Task: estimate the r²SCAN result for rhombohedral Ba<sub>4</sub>SrCa<sub>2</sub> (R-3m).
Answer: mean Bader charge on barium atoms 0.31 e, mean Bader charge on strontium atoms 0.07 e and mean Bader charge on calcium atoms -0.59 e

Task: estimate the r²SCAN+U result for monoclinic Yb<sub>2</sub>Be<sub>2</sub>NiSi<sub>2</sub>O<sub>10</sub> (P2<sub>1</sub>/c).
Answer: mean Bader charge on ytterbium atoms 2.24 e, mean Bader charge on beryllium atoms 1.75 e, mean Bader charge on nickel atoms 1.33 e, mean Bader charge on silicon atoms 3.32 e and mean Bader charge on oxygen atoms -1.60 e

Q: What does r²SCAN give for Y2CuZn3 (Pmm2)?
A: The mean Bader charge on yttrium atoms is 1.66 e, the mean Bader charge on copper atoms is -0.93 e and the mean Bader charge on zinc atoms is -0.79 e.

Q: What does r²SCAN give for tetragonal BaMg<sub>2</sub>PtGe (I4mm)?
A: The mean Bader charge on barium atoms is 1.24 e, the mean Bader charge on magnesium atoms is 1.49 e, the mean Bader charge on platinum atoms is -2.28 e and the mean Bader charge on germanium atoms is -1.94 e.

Q: What does r²SCAN+rVV10 give for Tl3CeBr7 (Cm)?
A: The mean Bader charge on thallium atoms is 0.71 e, the mean Bader charge on cerium atoms is 2.05 e and the mean Bader charge on bromine atoms is -0.60 e.

Task: estimate the r²SCAN result for SrCuGa (P213).
Answer: mean Bader charge on strontium atoms 1.34 e, mean Bader charge on copper atoms -0.79 e and mean Bader charge on gallium atoms -0.55 e

Task: estimate the r²SCAN result for paralstonite BaCa(CO<sub>3</sub>)<sub>2</sub>.
Answer: mean Bader charge on barium atoms 1.68 e, mean Bader charge on calcium atoms 1.68 e, mean Bader charge on carbon atoms 2.33 e and mean Bader charge on oxygen atoms -1.34 e

Task: estimate the r²SCAN result for hexagonal LaGdZn<sub>6</sub>Si<sub>3</sub> (P-6).
Answer: mean Bader charge on lanthanum atoms 1.42 e, mean Bader charge on gadolinium atoms 1.50 e, mean Bader charge on zinc atoms -0.03 e and mean Bader charge on silicon atoms -0.92 e

Task: estimate the r²SCAN result for Mg2CrV3S8 (R-3m).
Answer: mean Bader charge on magnesium atoms 1.67 e, mean Bader charge on chromium atoms 1.44 e, mean Bader charge on vanadium atoms 1.58 e and mean Bader charge on sulfur atoms -1.19 e

Q: What does r²SCAN+rVV10 give for monoclinic La<sub>4</sub>SiBiSe<sub>2</sub> (P2/m)?
A: The mean Bader charge on lanthanum atoms is 1.58 e, the mean Bader charge on silicon atoms is -1.91 e, the mean Bader charge on bismuth atoms is -1.56 e and the mean Bader charge on selenium atoms is -1.42 e.

Task: estimate the r²SCAN+rVV10 result for monoclinic Rb<sub>2</sub>KSbBr<sub>6</sub> (P2<sub>1</sub>/c).
Answer: mean Bader charge on rubidium atoms 0.86 e, mean Bader charge on potassium atoms 0.83 e, mean Bader charge on antimony atoms 1.46 e and mean Bader charge on bromine atoms -0.67 e

Task: estimate the r²SCAN result for orthorhombic K<sub>4</sub>BaSi<sub>3</sub>O<sub>9</sub> (Ama2).
Answer: mean Bader charge on potassium atoms 0.86 e, mean Bader charge on barium atoms 1.62 e, mean Bader charge on silicon atoms 3.31 e and mean Bader charge on oxygen atoms -1.66 e

Task: estimate the r²SCAN result for tetragonal SrEuTl<sub>2</sub> (P4/mmm).
Answer: mean Bader charge on strontium atoms 1.30 e, mean Bader charge on europium atoms 1.19 e and mean Bader charge on thallium atoms -1.24 e

Task: estimate the r²SCAN result for rhombohedral SrTh(BO<sub>3</sub>)<sub>2</sub> (R-3).
Answer: mean Bader charge on strontium atoms 1.69 e, mean Bader charge on thorium atoms 2.87 e, mean Bader charge on boron atoms 2.41 e and mean Bader charge on oxygen atoms -1.56 e

Task: estimate the r²SCAN+rVV10 result for Y4BiPSe2 (P2/m).
Answer: mean Bader charge on yttrium atoms 1.74 e, mean Bader charge on bismuth atoms -1.72 e, mean Bader charge on phosphorus atoms -2.08 e and mean Bader charge on selenium atoms -1.58 e

Q: What does r²SCAN+U give for orthorhombic Cs<sub>3</sub>CoO<sub>4</sub> (Pnma)?
A: The mean Bader charge on cesium atoms is 0.85 e, the mean Bader charge on cobalt atoms is 1.68 e and the mean Bader charge on oxygen atoms is -1.06 e.

Q: What does r²SCAN give for Sr2Zn3Al4Ge (P-4m2)?
A: The mean Bader charge on strontium atoms is 1.34 e, the mean Bader charge on zinc atoms is -1.23 e, the mean Bader charge on aluminum atoms is 0.67 e and the mean Bader charge on germanium atoms is -1.66 e.

Q: What does r²SCAN+rVV10 give for tetragonal Cs<sub>2</sub>PdBr<sub>2</sub>F<sub>4</sub> (I4/mmm)?
A: The mean Bader charge on cesium atoms is 0.90 e, the mean Bader charge on palladium atoms is 1.45 e, the mean Bader charge on bromine atoms is -0.34 e and the mean Bader charge on fluorine atoms is -0.64 e.

Q: What does r²SCAN give for orthorhombic LaAgIn (Imm2)?
A: The mean Bader charge on lanthanum atoms is 1.44 e, the mean Bader charge on silver atoms is -0.82 e and the mean Bader charge on indium atoms is -0.62 e.

Task: estimate the r²SCAN result for orthorhombic Rh<sub>2</sub>Ir (Immm).
Answer: mean Bader charge on rhodium atoms 0.06 e and mean Bader charge on iridium atoms -0.12 e

Task: estimate the r²SCAN result for monoclinic Pd<sub>4</sub>CuBi (C2/m).
Answer: mean Bader charge on palladium atoms -0.22 e, mean Bader charge on copper atoms 0.24 e and mean Bader charge on bismuth atoms 0.64 e

Task: estimate the r²SCAN result for Ba2Pd3In (R-3m).
Answer: mean Bader charge on barium atoms 1.13 e, mean Bader charge on palladium atoms -0.75 e and mean Bader charge on indium atoms -0.02 e

Q: What does r²SCAN give for orthorhombic Y<sub>2</sub>Al<sub>3</sub>Si<sub>4</sub> (Cmce)?
A: The mean Bader charge on yttrium atoms is 1.63 e, the mean Bader charge on aluminum atoms is 1.61 e and the mean Bader charge on silicon atoms is -2.02 e.

Task: estimate the r²SCAN+U result for orthorhombic NaVO(PO<sub>4</sub>) (Pnma).
Answer: mean Bader charge on sodium atoms 0.88 e, mean Bader charge on vanadium atoms 2.23 e, mean Bader charge on phosphorus atoms 3.89 e and mean Bader charge on oxygen atoms -1.40 e

Q: What does r²SCAN give for orthorhombic CaMg<sub>14</sub>Sb (Amm2)?
A: The mean Bader charge on calcium atoms is 1.18 e, the mean Bader charge on magnesium atoms is 0.15 e and the mean Bader charge on antimony atoms is -2.46 e.

Q: What does r²SCAN give for tetragonal Zr<sub>3</sub>FePd<sub>12</sub> (P4/mmm)?
A: The mean Bader charge on zirconium atoms is 1.81 e, the mean Bader charge on iron atoms is 0.82 e and the mean Bader charge on palladium atoms is -0.52 e.

Q: What does r²SCAN give for YRh3As2 (C2/m)?
A: The mean Bader charge on yttrium atoms is 1.80 e, the mean Bader charge on rhodium atoms is -0.41 e and the mean Bader charge on arsenic atoms is -0.29 e.

Task: estimate the r²SCAN+U result for monoclinic HgMn(SeO<sub>4</sub>)<sub>2</sub> (C2/m).
Answer: mean Bader charge on mercury atoms 1.25 e, mean Bader charge on manganese atoms 1.66 e, mean Bader charge on selenium atoms 2.98 e and mean Bader charge on oxygen atoms -1.11 e

Q: What does r²SCAN+rVV10 give for monoclinic Cs<sub>3</sub>Ce<sub>2</sub>SnS<sub>6</sub> (C2/m)?
A: The mean Bader charge on cesium atoms is 0.79 e, the mean Bader charge on cerium atoms is 1.95 e, the mean Bader charge on tin atoms is 1.08 e and the mean Bader charge on sulfur atoms is -1.22 e.

Q: What does r²SCAN give for tetragonal Cr<sub>6</sub>MnFe (P4/mmm)?
A: The mean Bader charge on chromium atoms is 0.12 e, the mean Bader charge on manganese atoms is -0.11 e and the mean Bader charge on iron atoms is -0.61 e.

Q: What does r²SCAN give for tetragonal Sr<sub>2</sub>CuGa<sub>3</sub>Sn<sub>4</sub> (P-4m2)?
A: The mean Bader charge on strontium atoms is 1.42 e, the mean Bader charge on copper atoms is -0.37 e, the mean Bader charge on gallium atoms is -0.28 e and the mean Bader charge on tin atoms is -0.41 e.

Task: estimate the r²SCAN result for orthorhombic La<sub>5</sub>In<sub>2</sub>Si (Pbam).
Answer: mean Bader charge on lanthanum atoms 1.04 e, mean Bader charge on indium atoms -1.63 e and mean Bader charge on silicon atoms -1.96 e